Pt2CuGa (I4/mmm); LDA (remark: doubtful: it includes the strain energy of another functional's geometry); formation energy -0.5 eV per atom
RuFeP4 (P2/m), (110) surface, 7.3 Å film; N12; theoretical band gap 0.0 eV
AuBiMg2Pd4 (R-3m, rhombohedral); PBEsol; density of states N(E) averaged over approximately E_F ± 0.4 eV 0.403 states/eV per atom
GaRu2Sc4Zn (R-3m, rhombohedral); r2SCAN; density of states N(E) averaged over approximately E_F ± 0.4 eV 0.510 states/eV per atom